At the DFT-r2SCAN level, ordered In0.4Al0.6As (space group Imm2) (remark: doubtful: it includes the strain energy of another functional's geometry) shows a formation energy of -0.52 eV/atom.
According to HSE06@PBE, a two-dimensional (2D) nanosheet of BiSbSe3 has a theoretical widest gap near the Fermi level of 1.200 eV and a theoretical gap between filled and empty levels of 1.200 eV.
At the DFT-PBEsol level, lead incorporated on the bismuth sublattice in NiAs-type PtBi (space group P6_3/mmc) (1 in 16) shows a lattice constant a of 4.358 Å, a lattice constant c of 5.484 Å, a mean distance from the doped site to its 6 nearest neighbours of 2.866 Å and a change in volume per atom of -0.195 %.
According to PET-OMAD-S (machine-learned potential), Sc3CuAu2Si3 (space group Amm2) has a bulk modulus of 120 GPa.
At the PW91 level, a (100)-oriented surface of t-HfO2 (9.0 Å film) shows an ionization potential of 5.08 eV.
According to DFT-PBEsol, HfW3O8 (space group Pmmm) has a density of states within about 0.4 eV of the Fermi level of 0.453 states/eV per atom.
According to DFT-PBEsol, nickel incorporated on the chromium sublattice (site 1 of 2) in ZrTi2Cr2N5 (space group R3m) (1 in 8) has a density of states within about 0.4 eV of the Fermi level of 0.511 states/eV per atom and a largest spin moment on one atom of 2.042 μB.
As measured, bulk Si3N4 (amorphous) has a band gap of 5.0 eV (approximate value). According to PBE+D3(BJ), the (0001) surface of β-Si3N4 (space group P63/m) (7.3 Å film) has a theoretical band gap of 1.96 eV.
At the DFT (LDA) level, rocksalt HfC (space group Fm-3m) shows a volume of 12.0 Å³/atom.
According to DFT-PBE, B3N2P (space group Imm2) (remark: doubtful: it includes the strain energy of another functional's geometry) has a formation energy of -0.50 eV/atom.
At the DFT-PBE level, a (0001)-oriented surface of GaAlO3 (space group R-3) (13.4 Å film) shows a surface energy of 0.92 J/m2.
According to DFT-PBE, BaCd2CTe (space group P3m1) has a lattice constant a of 4.385 Å and a lattice constant c of 7.991 Å.
According to DFT-PBEsol, Ti2CoAl3 (space group Pmm2) has a density of states within about 0.4 eV of the Fermi level of 0.798 states/eV per atom, a spin polarisation near the Fermi level of -0.12 % and a largest spin moment on one atom of 0.346 μB.
At the HSE06@PBE level, ordered MgSn0.5Ge0.5O3 (space group R3) shows a theoretical widest gap near the Fermi level of 4.885 eV and a theoretical gap between filled and empty levels of 4.885 eV.
At the PBE+D3(BJ) level, a neutral selenium vacancy (site 1 of 3) in ordered MoS1.25Se0.75 (space group P3m1) (36-atom cell) shows a theoretical widest gap near the Fermi level of 0.214 eV and a theoretical gap between filled and empty levels of 0.214 eV.
According to BLYP, a (0001)-oriented surface of LuAl3 (space group P6_3/mmc) (9.2 Å film) has a work function of 3.30 eV.
At the vdW-DF-cx level, neutral antisite molybdenum on the tungsten sublattice (site 1 of 2) in W2MoS4Se2 (space group P3m1) (36-atom cell, from the pure elements) (remark: doubtful: it includes the strain energy of another functional's geometry) shows a formation energy of -0.39 eV.
According to DFT-r2SCAN, Co substituting for Pt in PtNiSi2 (space group P4mm) (1 in 8) has a substitution energy of 0.10 eV.
According to DFT-r2SCAN, Si3C (space group R3m) has a density of states within about 0.2 eV of the Fermi level of 0.155 states/eV per atom and a mean Fermi velocity of 6.436 10⁵ m/s.
At the DFT-PBEsol level, a film, in (010) orientation, of PdNiSi2 (about 12 Å thick (on the ordered crystal's own axes), with Ir for the outermost Pd) shows a density of states within about 0.2 eV of the Fermi level of 0.392 states/eV per atom.
At the r2SCAN+SOC level, a neutral V vacancy in Ta2VB6 (space group R-3m) (36-atom cell, from the pure elements) (remark: doubtful: it includes the strain energy of another functional's geometry) shows a formation energy of 0.77 eV.
According to HSE06@PBE, Al5GaN6 (space group P31m) has a theoretical band gap of 5.12 eV.
According to DFT-PBEsol, TlAs (space group F-43m) (remark: doubtful: it includes the strain energy of another functional's geometry) has a formation energy of 0.14 eV/atom.
At the DFT (LDA) level, a (100)-oriented surface of FeB-type HfSi (13.6 Å film) shows a surface energy of 2.81 J/m2.